First-principles data

formula & system & theory & remark & result \\
\hline
amorphous SiO2 on amorphous InGaZnO4 (model 2) & model's 3 O atoms bonded to two Ga and two Zn in the amorphous InGaZnO4 in a stack & PBEsol on HSE06 geometries & atoms' shifts narrowly missed their lab check; one small model of the interface & site-averaged O 1s XPS binding energy shift from the mean peak position inside the amorphous InGaZnO$_{4}$ (initial-state approximation) 0.37 eV; initial-state O 1s XPS shift (minimum, referenced to the average peak position inside the amorphous InGaZnO$_{4}$ film) 0.14 eV; upper end of the range of initial-state O 1s binding-energy shifts from the average line inside the a-InGaZnO$_{4}$ 0.76 eV \\
amorphous InGaZnO4 of low density (4.75 g/cm³) & 12 O atoms (those within 4 Å of the defect) at an O vacancy (charge +2; the missing O was bonded to 1 In, 1 Ga and 1 Zn; nearest metals Ga at 2.1 Å, In at 2.5 Å, Zn at 2.5 Å, In at 3.3 Å and Ga at 3.4 Å) & r2SCAN meta-GGA & not checked against measurements; a learned potential made the glass; without the cell's charged background, about 0.2 eV higher per unit of positive charge & mean initial-state ΔE$_{B}$(O 1s) relative to the same atoms with no defect 0.33 eV \\
amorphous oxide of In and Zn in the atomic ratio 2:1 & 11 non-hydroxyl O atoms (those within 4 Å of the defect) at interstitial H (charge +1; as a hydroxyl; nearest metals In at 2.4 Å, In at 2.7 Å, In at 2.8 Å, In at 2.9 Å and In at 3.3 Å) & r2SCAN meta-GGA & not checked against measurements; a learned potential made the glass; without the cell's charged background, about 0.2 eV higher per unit of positive charge & mean initial-state ΔE$_{B}$(O 1s) relative to the same atoms with no defect 0.09 eV \\
metal-insulator-metal stack (amorphous Ta$_{2}$O$_{5}$, TiN(001) electrodes, O excess of 5.2 atoms/nm²) & model's 22 O atoms bonded to one Ta and one Ti in the amorphous Ta2O5 in a stack & PBEsol on r2SCAN geometries & atoms' shifts narrowly missed their lab check; one small model of the interface; the shift's zero is unsure by a few tenths of an eV & average O 1s binding energy shift without final-state screening, with zero at the mean line in amorphous Ta$_{2}$O$_{5}$ at a distance of 3 to 5.5 Å from the metal -0.04 eV; minimum O 1s initial-state CLS with respect to the average line position 3–5.5 Å from the metal in a-Ta$_{2}$O$_{5}$ -0.22 eV; highest initial-state O 1s chemical shift referenced to the mean peak position in amorphous Ta$_{2}$O$_{5}$ between 3 and 5.5 Å from the metal 0.23 eV \\
a-Al$_{2}$O$_{3}$/bixbyite In$_{2}$O$_{3}$(001) & model's 60 O atoms bonded to four In in the bixbyite In2O3 in a stack & PBEsol on HSE06 geometries & atoms' shifts narrowly missed their lab check; one small model of the interface & mean initial-state O 1s binding-energy shift (relative to the mean line inside the bixbyite In2O3) 0.01 eV; lowest initial-state O 1s binding-energy shift (relative to the mean line inside the bixbyite In2O3) -0.31 eV; highest initial-state O 1s binding-energy shift (relative to the mean line inside the bixbyite In2O3) 0.40 eV \\
a-In–Ga–Zn–O with cation ratio In:Ga:Zn = 1:1:2 & 12 O atoms (those within 4 Å of the defect) at interstitial H (charge -1; as H on metal; nearest metals Zn at 1.7 Å, In at 1.9 Å, Zn at 3.2 Å, Ga at 3.3 Å and Ga at 3.3 Å) & r2SCAN meta-GGA & not checked against measurements; a learned potential made the glass; usually not the lowest form at this charge; without the cell's charged background, about 0.2 eV higher per unit of positive charge & mean initial-state ΔE$_{B}$(O 1s) relative to the same atoms with no defect -0.09 eV \\
amorphous oxide of In and Zn in the atomic ratio 1:3 & 13 O atoms (those within 4 Å of the defect) at interstitial H (charge -1; as H on metal; nearest metals Zn at 1.6 Å, Zn at 1.9 Å, In at 2.7 Å, Zn at 2.9 Å and Zn at 2.9 Å) & r2SCAN meta-GGA & not checked against measurements; a learned potential made the glass; usually not the lowest form at this charge; includes a lasting rearrangement of the glass; without the cell's charged background, about 0.2 eV higher per unit of positive charge & mean initial-state ΔE$_{B}$(O 1s) relative to the same atoms with no defect -0.03 eV \\
amorphous SiO2 between W(110) electrodes with 1.8 more O per nm² & model's 4 O atoms bonded to two Si and one W in the amorphous SiO2 in a stack & PBEsol on r2SCAN geometries & atoms' shifts narrowly missed their lab check; one small model of the interface; the stack has a lower, rebuilt form; the shift's zero is unsure by a few tenths of an eV & average O 1s binding energy shift without final-state screening, with zero at the mean line in amorphous SiO$_{2}$ at a distance of 3 to 5.5 Å from the metal 0.51 eV; minimum O 1s initial-state CLS with respect to the average line position 3–5.5 Å from the metal in a-SiO$_{2}$ 0.37 eV; highest initial-state O 1s chemical shift referenced to the mean peak position in amorphous SiO$_{2}$ between 3 and 5.5 Å from the metal 0.61 eV \\
amorphous In-Ga-Zn oxide (In:Ga:Zn = 1:4:1) & 11 O atoms (those within 4 Å of the defect) at an O vacancy (charge 0; the missing O was bonded to 1 In and 2 Ga; nearest metals Ga at 1.3 Å, Ga at 1.6 Å, In at 2.2 Å, In at 3.4 Å and Ga at 3.4 Å) & r2SCAN meta-GGA & not checked against measurements; a learned potential made the glass & mean initial-state ΔE$_{B}$(O 1s) relative to the same atoms with no defect -0.01 eV \\
amorphous oxide of In and Ga in the atomic ratio 1:5 & 11 O atoms (those within 4 Å of the defect) at an O vacancy holding one H (charge -1; as H on metal; the missing O was bonded to 3 Ga; nearest metals Ga at 1.8 Å, Ga at 1.9 Å, Ga at 2.2 Å, Ga at 3.3 Å and Ga at 3.9 Å) & r2SCAN meta-GGA & not checked against measurements; a learned potential made the glass; metals trap two of the electrons, and in HSE06 such forms are almost never as stable as charge +1; without the cell's charged background, about 0.2 eV higher per unit of positive charge & mean initial-state ΔE$_{B}$(O 1s) relative to the same atoms with no defect 0.08 eV \\
a-In–Ga–Zn–O with cation ratio In:Ga:Zn = 2:1:1 & 11 non-hydroxyl O atoms (those within 4 Å of the defect) at interstitial H (charge -1; as a hydroxyl; nearest metals Ga at 2.5 Å, Ga at 2.6 Å, In at 2.8 Å, Ga at 3.1 Å and Ga at 3.1 Å) & r2SCAN meta-GGA & not checked against measurements; a learned potential made the glass; it may ionize in a larger cell; metals trap two of the electrons, and in HSE06 such forms are almost never as stable as charge +1; includes a lasting rearrangement of the glass; without the cell's charged background, about 0.2 eV higher per unit of positive charge & mean initial-state ΔE$_{B}$(O 1s) relative to the same atoms with no defect -0.09 eV \\
amorphous In-Ga-Zn oxide (In:Ga:Zn = 10:1:1) & 15 O atoms (those within 4 Å of the defect) at an O vacancy holding two H (charge 0; as two H on metals; the missing O was bonded to 3 In; nearest metals In at 1.7 Å, In at 2.3 Å, In at 2.3 Å, In at 3.1 Å and In at 3.6 Å) & r2SCAN meta-GGA & not checked against measurements; a learned potential made the glass & mean initial-state ΔE$_{B}$(O 1s) relative to the same atoms with no defect 0.02 eV \\
a-In$_{2}$O$_{3}$ & 13 O atoms (those within 4 Å of the defect) at an O vacancy (charge +2; the missing O was bonded to 4 In; nearest metals In at 2.2 Å, In at 2.4 Å, In at 2.4 Å, In at 2.7 Å and In at 4.0 Å) & r2SCAN meta-GGA & not checked against measurements; a learned potential made the glass; without the cell's charged background, about 0.2 eV higher per unit of positive charge & mean initial-state ΔE$_{B}$(O 1s) relative to the same atoms with no defect 0.13 eV \\
amorphous HfO2 between TiN(001) electrodes with 5.2 more O per nm² & model's 35 O atoms bonded to four Hf in the amorphous HfO2 in a stack & PBEsol on r2SCAN geometries & atoms' shifts narrowly missed their lab check; one small model of the interface; the stack has a lower, rebuilt form; the shift's zero is unsure by a few tenths of an eV & average O 1s binding energy shift without final-state screening, with zero at the mean line in amorphous HfO$_{2}$ at a distance of 3 to 5.5 Å from the metal 0.10 eV; minimum O 1s initial-state CLS with respect to the average line position 3–5.5 Å from the metal in a-HfO$_{2}$ -0.34 eV; highest initial-state O 1s chemical shift referenced to the mean peak position in amorphous HfO$_{2}$ between 3 and 5.5 Å from the metal 0.57 eV \\
a-In–Ga–Zn–O with cation ratio In:Ga:Zn = 2:1:3 & 14 non-hydroxyl O atoms (those within 4 Å of the defect) at interstitial H (charge +1; as a hydroxyl; nearest metals Zn at 2.3 Å, Zn at 2.3 Å, Zn at 2.7 Å, Zn at 2.7 Å and Ga at 2.8 Å) & r2SCAN meta-GGA & not checked against measurements; a learned potential made the glass; without the cell's charged background, about 0.2 eV higher per unit of positive charge & mean initial-state ΔE$_{B}$(O 1s) relative to the same atoms with no defect 0.11 eV \\
a-In–Ga–Zn–O with cation ratio In:Ga:Zn = 4:1:1 & 12 O atoms (those within 4 Å of the defect) at an O vacancy (charge 0; the missing O was bonded to 1 In, 1 Ga and 2 Zn; nearest metals Ga at 1.6 Å, In at 1.7 Å, Zn at 2.4 Å, Zn at 2.5 Å and Zn at 3.5 Å) & r2SCAN meta-GGA & not checked against measurements; a learned potential made the glass & mean initial-state ΔE$_{B}$(O 1s) relative to the same atoms with no defect 0.08 eV \\
amorphous oxide of In and Zn in the atomic ratio 5:1 & 21 O atoms (those within 4 Å of the defect) at an O vacancy holding one H (charge -1; as H on metal; the missing O was bonded to 3 In; nearest metals In at 1.9 Å, In at 2.0 Å, In at 2.4 Å, In at 2.7 Å and Zn at 4.0 Å) & r2SCAN meta-GGA & not checked against measurements; a learned potential made the glass; the structure isn't a minimum in HSE06; it may ionize in a larger cell; metals trap two of the electrons, and in HSE06 such forms are almost never as stable as charge +1; without the cell's charged background, about 0.2 eV higher per unit of positive charge & mean initial-state ΔE$_{B}$(O 1s) relative to the same atoms with no defect -0.07 eV \\
amorphous oxide of In and Ga in the atomic ratio 3:1 & 10 non-hydroxyl O atoms (those within 4 Å of the defect) at interstitial H (charge +1; as a hydroxyl; nearest metals In at 2.6 Å, In at 2.7 Å, In at 2.8 Å, In at 2.9 Å and In at 3.0 Å) & r2SCAN meta-GGA & not checked against measurements; a learned potential made the glass; includes a lasting rearrangement of the glass; without the cell's charged background, about 0.2 eV higher per unit of positive charge & mean initial-state ΔE$_{B}$(O 1s) relative to the same atoms with no defect 0.08 eV \\
a-In–Ga–Zn–O with cation ratio In:Ga:Zn = 1:1:4 & 12 O atoms (those within 4 Å of the defect) at an O vacancy (charge +2; the missing O was bonded to 1 In and 3 Zn; nearest metals Zn at 2.4 Å, Zn at 2.4 Å, Zn at 2.4 Å, In at 2.6 Å and Zn at 3.1 Å) & r2SCAN meta-GGA & not checked against measurements; a learned potential made the glass; includes a lasting rearrangement of the glass; without the cell's charged background, about 0.2 eV higher per unit of positive charge & mean initial-state ΔE$_{B}$(O 1s) relative to the same atoms with no defect 0.28 eV \\
amorphous In-Ga-Zn oxide (In:Ga:Zn = 1:2:1) & 14 O atoms (those within 4 Å of the defect) at interstitial H (charge -1; as H on metal; nearest metals Ga at 1.6 Å, Zn at 2.1 Å, Ga at 2.7 Å, Ga at 3.1 Å and Ga at 3.2 Å) & r2SCAN meta-GGA & not checked against measurements; a learned potential made the glass; usually not the lowest form at this charge; includes a lasting rearrangement of the glass; without the cell's charged background, about 0.2 eV higher per unit of positive charge & mean initial-state ΔE$_{B}$(O 1s) relative to the same atoms with no defect -0.04 eV \\
a-In–Ga–Zn–O with cation ratio In:Ga:Zn = 1:3:2 & 12 O atoms (those within 4 Å of the defect) at an O vacancy holding one H (charge +1; as H on metal; the missing O was bonded to 3 Ga and 1 Zn; nearest metals Ga at 1.8 Å, Ga at 2.2 Å, Ga at 2.3 Å, Zn at 2.3 Å and Ga at 2.9 Å) & r2SCAN meta-GGA & not checked against measurements; a learned potential made the glass; without the cell's charged background, about 0.2 eV higher per unit of positive charge & mean initial-state ΔE$_{B}$(O 1s) relative to the same atoms with no defect 0.23 eV \\
amorphous oxide of In and Ga in the atomic ratio 1:2 & 12 O atoms (those within 4 Å of the defect) at an O vacancy (charge +2; the missing O was bonded to 4 In; nearest metals In at 2.0 Å, In at 2.2 Å, In at 2.5 Å, Ga at 3.2 Å and In at 3.5 Å) & r2SCAN meta-GGA & not checked against measurements; a learned potential made the glass; includes a lasting rearrangement of the glass; without the cell's charged background, about 0.2 eV higher per unit of positive charge & mean initial-state ΔE$_{B}$(O 1s) relative to the same atoms with no defect 0.07 eV \\
Al$_{2}$O$_{3}$ on Si$_{3}$N$_{4}$ (both amorphous) & model's 2 O atoms bonded to three Al and one Si in the amorphous Al2O3 in a stack & PBEsol on HSE06 geometries & atoms' shifts narrowly missed their lab check; one small model of the interface & site-averaged O 1s XPS binding energy shift from the mean peak position inside the amorphous Al$_{2}$O$_{3}$ (initial-state approximation) 0.85 eV; initial-state O 1s XPS shift (minimum, referenced to the average peak position inside the amorphous Al$_{2}$O$_{3}$ film) 0.54 eV; upper end of the range of initial-state O 1s binding-energy shifts from the average line inside the a-Al$_{2}$O$_{3}$ 1.16 eV \\
SiO$_{2}$ on polar Al$_{0.25}$Ga$_{0.75}$N surfaces & model's 51 O atoms bonded to two Si in the amorphous SiO2 in a stack & PBEsol on HSE06 geometries & atoms' shifts narrowly missed their lab check; one small model of the interface & site-averaged O 1s XPS binding energy shift from the mean peak position inside the amorphous SiO$_{2}$ (initial-state approximation) 0.03 eV; initial-state O 1s XPS shift (minimum, referenced to the average peak position inside the amorphous SiO$_{2}$ film) -0.63 eV; upper end of the range of initial-state O 1s binding-energy shifts from the average line inside the a-SiO$_{2}$ 0.70 eV \\
amorphous In-Ga-Zn oxide (In:Ga:Zn = 5:1:3) & 20 O atoms (those within 4 Å of the defect) at an O vacancy holding one H (charge +1; as H on metal; the missing O was bonded to 3 In and 1 Zn; nearest metals Zn at 1.6 Å, In at 2.1 Å, In at 2.6 Å, Zn at 3.0 Å and In at 3.0 Å) & r2SCAN meta-GGA & not checked against measurements; a learned potential made the glass; without the cell's charged background, about 0.2 eV higher per unit of positive charge & mean initial-state ΔE$_{B}$(O 1s) relative to the same atoms with no defect 0.03 eV \\
a-In–Ga–Zn–O with cation ratio In:Ga:Zn = 3:1:2 & 13 non-hydroxyl O atoms (those within 4 Å of the defect) at interstitial H (charge +1; as a hydroxyl; nearest metals In at 2.5 Å, Zn at 2.5 Å, Zn at 2.5 Å, Ga at 2.7 Å and Ga at 3.0 Å) & r2SCAN meta-GGA & not checked against measurements; a learned potential made the glass; without the cell's charged background, about 0.2 eV higher per unit of positive charge & mean initial-state ΔE$_{B}$(O 1s) relative to the same atoms with no defect 0.05 eV \\
SiO$_{2}$ on strain-relaxed Si$_{0.75}$Ge$_{0.25}$(001) & model's 72 O atoms bonded to two Si in the amorphous SiO2 in a stack & PBEsol on HSE06 geometries & atoms' shifts narrowly missed their lab check; one small model of the interface; the alloy is an ordered stand-in & site-averaged O 1s XPS binding energy shift from the mean peak position inside the amorphous SiO$_{2}$ (initial-state approximation) -0.03 eV; initial-state O 1s XPS shift (minimum, referenced to the average peak position inside the amorphous SiO$_{2}$ film) -0.32 eV; upper end of the range of initial-state O 1s binding-energy shifts from the average line inside the a-SiO$_{2}$ 0.25 eV \\
Al-doped HfO$_{2}$/SiO$_{2}$ dielectric stack on the (001) surface of silicon & model's 8 O atoms bonded to four Hf in the amorphous HfO2 in a stack & PBEsol on HSE06 geometries & atoms' shifts narrowly missed their lab check; one small model of the interface; includes this model's interface dipole & average initial-state O 1s XPS shift from the mean binding energy inside the amorphous SiO$_{2}$ on the top side of the channel 0.56 eV; minimum O 1s core-electron binding energy (CEBE) shift in the initial-state picture, relative to the mean CEBE inside the amorphous SiO$_{2}$ atop the channel 0.25 eV; O 1s initial-state CLS, maximum (ref. mean line inside a-SiO$_{2}$ on top channel face) 0.68 eV \\
amorphous HfO2 between W(110) electrodes & model's 34 O atoms bonded to four Hf in the amorphous HfO2 in a stack & PBEsol on r2SCAN geometries & atoms' shifts narrowly missed their lab check; one small model of the interface; the stack has a lower, rebuilt form; the shift's zero is unsure by a few tenths of an eV & average O 1s binding energy shift without final-state screening, with zero at the mean line in amorphous HfO$_{2}$ at a distance of 3 to 5.5 Å from the metal 0.22 eV; minimum O 1s initial-state CLS with respect to the average line position 3–5.5 Å from the metal in a-HfO$_{2}$ -0.38 eV; highest initial-state O 1s chemical shift referenced to the mean peak position in amorphous HfO$_{2}$ between 3 and 5.5 Å from the metal 0.65 eV \\
a-In–Ga–Zn–O with cation ratio In:Ga:Zn = 1:3:6 & 11 non-hydroxyl O atoms (those within 4 Å of the defect) at interstitial H (charge +1; as a hydroxyl; nearest metals Zn at 2.5 Å, Zn at 2.5 Å, In at 2.7 Å, Ga at 2.9 Å and Zn at 3.0 Å) & r2SCAN meta-GGA & not checked against measurements; a learned potential made the glass; the structure isn't a minimum in HSE06; without the cell's charged background, about 0.2 eV higher per unit of positive charge & mean initial-state ΔE$_{B}$(O 1s) relative to the same atoms with no defect 0.12 eV \\
a-In–Ga–Zn–O with cation ratio In:Ga:Zn = 2:2:1 & 12 non-hydroxyl O atoms (those within 4 Å of the defect) at interstitial H (charge -1; as a hydroxyl; nearest metals Zn at 2.5 Å, Ga at 2.5 Å, In at 2.8 Å, Zn at 2.8 Å and In at 3.0 Å) & r2SCAN meta-GGA & not checked against measurements; a learned potential made the glass; metals trap two of the electrons, and in HSE06 such forms are almost never as stable as charge +1; without the cell's charged background, about 0.2 eV higher per unit of positive charge & mean initial-state ΔE$_{B}$(O 1s) relative to the same atoms with no defect -0.03 eV \\
Al$_{2}$O$_{3}$/Si(001) interface & model's 8 O atoms bonded to one Al and one Si in the amorphous Al2O3 in a stack & PBEsol on HSE06 geometries & atoms' shifts narrowly missed their lab check; one small model of the interface & site-averaged O 1s XPS binding energy shift from the mean peak position inside the amorphous Al$_{2}$O$_{3}$ (initial-state approximation) -0.33 eV; initial-state O 1s XPS shift (minimum, referenced to the average peak position inside the amorphous Al$_{2}$O$_{3}$ film) -0.55 eV; upper end of the range of initial-state O 1s binding-energy shifts from the average line inside the a-Al$_{2}$O$_{3}$ -0.17 eV \\